Computed values

r2SCAN meta-GGA run on tetragonal AlPd5Zr (P4/mmm) finished: permittivity at 633 nm (ε1) = 25, permittivity at 633 nm (ε2) = 32
r2SCAN meta-GGA run on orthorhombic Cu2YLa (Amm2) finished: permittivity at 633 nm (ε1) = -7.7, permittivity at 633 nm (ε2) = 12